- ordered SnTe0.75Se0.25 [Pm-3m, cubic]: SevenNet-l3i5 (machine-learned potential) formation energy from the elements -0.31 eV atom⁻¹
- Pt2Ag [P2_1/m, monoclinic]: r²SCAN+SOC density of electronic states g(E) within roughly 0.4 eV on either side of the Fermi level 0.854 states/eV per atom
- LaC8 [P6/mmm, hexagonal]: WC density of electronic states g(E) within roughly 0.4 eV on either side of the Fermi level 0.196 states/eV per atom
- BeZnSiGeAs4 [I-4, tetragonal]: r²SCAN cell volume per atom 20.7 Å³/atom
- GdAuCu4 [F-43m, cubic], neutral Cu-on-Au antisite defect, 24-atom supercell, referenced to the pure elements: PBEsol E_f 1.06 eV
- Cr2MnZnF8 [C2/m], (100) surface, 10.2 Å film: PBEsol (remark: not the ground state) calculated E_gap 0.00 eV
- CsLi2Br3 [P-4m2, tetragonal], substitutional I impurity at the Br site (4-fold site), sublattice concentration 1/24: r²SCAN substitutional energy 0.69 eV
- BaCuSF [P4/nmm], (100) surface, 4.0 Å film: r²SCAN+D4+SOC (remark: doubtful: it includes the strain energy of another functional's geometry) γ_surf 0.72 J/m2
- Mg14GaSn [P-6m2, hexagonal], neutral Mg-site vacancy (next to 2 Ga and 10 Mg), 32 atoms per supercell: PBEsol density of electronic states g(E) within roughly 0.4 eV on either side of the Fermi level 0.424 states/eV per atom
- ordered InCl0.25I0.75 [Cmmm, orthorhombic], substitutional Zn impurity at the In site (next to 1 Cl and 5 I), sublattice concentration 1/16: HSE06 (remark: doubtful: the cells may differ in a second way, such as a distortion that only some of them made, so their differences needn't come from the stated change) unit cell dimension a 9.606 Å, b 14.16 Å, lattice parameter c 4.836 Å, atomic volume change ΔΩ/Ω0 0.120 %
- La3Rh2In3 [P-1, triclinic], neutral Rh-site vacancy, 32 atoms per supercell: r²SCAN density of electronic states g(E) within roughly 0.4 eV on either side of the Fermi level 0.576 states/eV per atom
- Rh3Ni [Pmmm, orthorhombic], (1 1 0) face, t_film = 8.6 Å: LDA (remark: doubtful: it includes the strain energy of another functional's geometry) γ_surf 2.71 J/m2
- FeCoGa [I4mm], neutral Fe-on-Co antisite, 27-atom cell, from the pure elements: r²SCAN (remark: doubtful) E_f 0.17 eV
- Nb4AuZnC2 [P-6m2, hexagonal]: BLYP density of electronic states g(E) within roughly 0.4 eV on either side of the Fermi level 0.514 states/eV per atom
- AuSnBi [P3m1]: HSE06 density of electronic states g(E) within roughly 0.2 eV on either side of the Fermi level 0.395 states/eV per atom, mean carrier speed at the Fermi energy 12.53 10⁵ m/s
- CuAuF5 [C2/c], Cl substituting for F (next to 1 Au), 1 in 20: r²SCAN+rVV10 calculated largest gap near EF 1.112 eV, calculated gap between the highest occupied and lowest unoccupied levels 1.112 eV
- CaCu2Sb2O4Se2 [I4/mmm, tetragonal]: LDA density of electronic states g(E) within roughly 0.4 eV on either side of the Fermi level 0.374 states/eV per atom
- SrZnBi2 [I4/mmm]: r²SCAN+D4 (remark: doubtful) density of electronic states g(E) within roughly 0.4 eV on either side of the Fermi level 0.178 states/eV per atom
- Hf6Nb6SnSi3 [R-3]: r²SCAN calculated density 10.28 g cm⁻³, average nearest-neighbor distance 2.665 Å, unit cell dimension a 7.502 Å, lattice parameter c 18.20 Å, Si–neighbour distance averaged over the 12 closest atoms 2.929 Å, Sn–neighbour distance averaged over the 12 closest atoms 3.044 Å
- hcp Ca, (0001) face, t_film = 9.6 Å: OFR2 γ_surf 0.50 J/m2
- Y5Au4Al [P4/mmm]: GAM density of electronic states g(E) within roughly 0.2 eV on either side of the Fermi level 0.776 states/eV per atom
- ScPt2Zn [P4/mmm, tetragonal], (1 1 0) face, t_film = 9.3 Å: r²SCAN γ_surf 1.20 J/m2
- Sr2ZnO3 [Pnma, orthorhombic], substitutional P impurity at the O site (site 1 of 3), sublattice concentration 1/24: r²SCAN calculated largest gap near EF 1.770 eV, calculated gap between the highest occupied and lowest unoccupied levels 0.593 eV
- hexagonal Ta2N [P-31m, trigonal], substitutional Co impurity at the Ta site, sublattice concentration 1/18: r²SCAN density of electronic states g(E) within roughly 0.4 eV on either side of the Fermi level 0.360 states/eV per atom, spin polarization P close to the Fermi level -6.79 %, total spin moment ms of the cell 2.352 μB, largest atomic spin magnetic moment 1.909 μB